First-principles data

hexagonal HgBaO2 (space group P6322, No. 182), potassium on the barium site (KBa) by the study of a defect (r2SCAN+rVV10, against HSE06's band edges, with one trapped carrier's self-interaction removed) -> defect formation energy at mid-gap under the most favorable growth conditions 0.45 eV
trigonal Rb3As2Cl9 (space group P-3m1, No. 164), sulfur on the chlorine site (SCl) by the study of a defect (r2SCAN+rVV10, against HSE06's band edges, with one trapped carrier's self-interaction removed) -> defect formation energy at mid-gap under the most favorable growth conditions 0.04 eV, photon energy at the acceptor emission maximum 1.62 eV, classical capture barrier 1.07 eV
trigonal NbGaBa2O6 (space group P-3m1, No. 164), potassium on the barium site (KBa) by the study of a defect (r2SCAN, against HSE06's band edges, with one trapped carrier's self-interaction removed) -> defect formation energy at mid-gap under the most favorable growth conditions -0.01 eV
monoclinic In3Sc5Mg4S16 (space group P2, No. 3), antisite magnesium on the indium sublattice (MgIn) by the study of a defect (r2SCAN+rVV10, against HSE06's band edges) -> defect formation energy at mid-gap under the most favorable growth conditions 0.27 eV